DFT results

TiGeSi (P2) / GGA-PBE / average volume per atom 15 Å3/atom